Compound	Space group	System	Method	Remark	Result	experiment
K2NiF4-type strontium orthostannate	I4/mmm	-1% biaxial strain in the (001) plane	rigid-ion Morse (force field)	-	volume 14.8 Å³/atom	-
tetragonal CeCuO<sub>4</sub>Sr	I4mm	-	DFT (PBE)	-	lattice constant a 3.777 Å; lattice constant c 13.08 Å; density 6.321 g/cm³; mean distance to the nearest neighbour 2.074 Å; shortest distance from O to its first shell of neighbours 1.891 Å; longest distance from O to its first shell of neighbours 2.396 Å	-
hexagonal nickel selenide	P6<sub>3</sub>/mmc	-	DFT (PBEsol)	-	density of states within about 0.2 eV of the Fermi level 0.636 states/eV per atom; mean Fermi velocity 4.205 10⁵ m/s	-
monoclinic Cr<sub>3</sub>LiMgO<sub>7</sub>	P2<sub>1</sub>/m	-	PBE+U	-	largest spin moment on one atom 2.870 μB	-
tetragonal HfTiO<sub>4</sub> (hafnium titanate)	P-4m2	at 6 GPa	DFT (PBE)	-	volume 10.3 Å³/atom	-
monoclinic Al<sub>7</sub>GaP<sub>8</sub>	Pm	-	optB88-vdW	-	computed smallest direct gap 1.911 eV	-
monoclinic C<sub>4</sub>Hf<sub>2</sub>NbTi	C2/m	+1.6% biaxial strain in the (100) plane	r2SCAN+rVV10	-	density of states within about 0.2 eV of the Fermi level 0.218 states/eV per atom	-
AuCuSn2	P3m1	-2.4% biaxial strain in the (0001) plane	DFT (PBEsol)	-	volume 19.8 Å³/atom	-
orthorhombic barium indate	-	-	MACE-MPA-0+D3(BJ) (machine-learned potential)	-	formation energy -2.27 eV/atom	-
beta-sodium disulfide	P6<sub>3</sub>/mmc	-0.5% biaxial strain in the (0001) plane	GW (G0W0 from PBE)	-	computed smallest direct gap 2.929 eV	-
SnSSe	P2/m	+2% uniaxial strain along [001]	PBE+D3	-	energy relative to the unstrained cell 2.945 meV/atom; uniaxial stress, positive in tension 1.890 GPa	-
S<sub>3</sub>Se<sub>3</sub>TaW<sub>2</sub>	-	free-standing 2D crystal	DFT (PBEsol)	-	density of states within about 0.2 eV of the Fermi level 0.386 states/eV per atom	-
VFeP2S6	C2	-	hybrid DFT (HSE06)	-	computed band gap 2.32 eV	-
CuPt-ordered In2PAs	R3m	-	DFT-LDA	-	lowest optical phonon at the zone centre (negative if imaginary) 46.53 cm⁻¹	-
Ti4TaW3C4	Cm	+1% biaxial strain in the (001) plane	DFT (r2SCAN)	-	lattice constant a 10.68 Å; lattice constant b 5.958 Å; lattice constant c 5.931 Å; density 10.40 g/cm³; mean distance to the nearest neighbour 2.106 Å; shortest distance from C to its first shell of neighbours 2.079 Å	-
NbMoTe4	P-6m2	+2.4% biaxial strain in the (0001) plane	DFT (PBE)	-	density of states within about 0.2 eV of the Fermi level 0.525 states/eV per atom	-
SnGe2SiO8	Pmm2	-	MACE-MPA-0 (machine-learned potential)	-	volume 10.0 Å³/atom	-
monoclinic BrCs<sub>2</sub>IO<sub>6</sub>	Cm	-2% biaxial strain in the (001) plane	revPBE+D3(BJ)	-	energy relative to the unstrained cell 1.760 meV/atom; mean in-plane stress, positive in tension -0.720 GPa	-
B2 lead telluride	-	-	PET-MAD-S 1.6 (machine-learned potential)	-	formation energy -0.25 eV/atom	PbTe (Fm-3m): formation enthalpy -16.4 kcal/mol (298 K)
rhombohedral Au<sub>5</sub>Sb	R32	+1.6% biaxial strain in the (0001) plane	PBE+D3(BJ)	-	computed band gap 0.00 eV	-
GeSe (germanium selenide)	-	free-standing 2D crystal	hybrid DFT (HSE06)	-	ionization potential 4.43 eV	-
HfNbTi2O8	Pm, No. 6	strained +3.6% in shear between [100] and [010]	DFT (PBEsol)	doubtful	density of states within about 0.4 eV of the Fermi level 0.338 states/eV per atom; spin polarisation near the Fermi level 31.95 %	-
orthorhombic Ge<sub>5</sub>Sn	Imm2	+2.4% biaxial strain in the (100) plane	rev-vdW-DF2	-	volume 27.1 Å³/atom	-
monoclinic AlAsGaN	Pc	-	PET-MAD-S 1.6 (machine-learned potential)	-	volume 17.4 Å³/atom	-
hexagonal Cu<sub>10</sub>ScSr	P6/mmm	+3% uniaxial strain along [0001]	DFT-LDA	-	density of states within about 0.4 eV of the Fermi level 0.494 states/eV per atom	-
CsNiBO3	P212121	-	PBE+U	-	lattice constant a 7.155 Å; lattice constant b 7.168 Å; lattice constant c 7.173 Å	-
TeMoO6	P4/mmm	at 10 GPa	DFT (PBE)	-	lattice constant a 5.290 Å; lattice constant c 3.743 Å; density 5.065 g/cm³; mean distance to the nearest neighbour 1.870 Å; shortest distance from Mo to its first shell of neighbours 1.869 Å; longest distance from Mo to its first shell of neighbours 1.871 Å	-
trigonal Mn<sub>2</sub>STe	P3m1	-	hybrid DFT (HSE06)	-	largest spin moment on one atom 4.350 μB	-
tetragonal Fe<sub>2</sub>NiPt	I4/mmm	-	EAM (force field)	without LO-TO splitting	highest zone-center phonon 269 cm-1	-
tetragonal F<sub>3</sub>Li<sub>2</sub>Na	I4/mmm	-1% uniaxial strain along [001]	DFT (PBE)	doubtful	hole mass (harmonic mean over directions) 2.342 m_e	-
Pb3C2Ge	I-4m2	-	revPBE	-	density of states within about 0.2 eV of the Fermi level 0.254 states/eV per atom	-
trirutile magnesium tantalate	-	+1.6% uniaxial strain along [001], other dimensions held	SevenNet-0 (machine-learned potential)	-	energy relative to the unstrained cell 3.026 meV/atom; uniaxial stress, positive in tension 5.096 GPa	-